Calculated properties

Within r2SCAN+U, NaNpO3 in Cc is found to have an energy above hull of 59 meV/atom and a density of 7.12 g/cm³.
Within r2SCAN, Ba2Pd6AgGe in C2/m is found to have a shear modulus of 28.1 GPa, a Young's modulus of 74.5 GPa, a Poisson ratio of 0.33, a density of 8.17 g/cm³, a hydrostatic bulk modulus of 69.7 GPa and a universal anisotropy index of 0.24.